{"formula": "Zr4RuCu", "sg": "Cmmm", "xc": "DFT (r2SCAN)", "hyperbolic spectral bandwidth Δ(ħω) [eV]": 0.00, "⟨ε2^inter⟩ (800–2500 nm)": 49}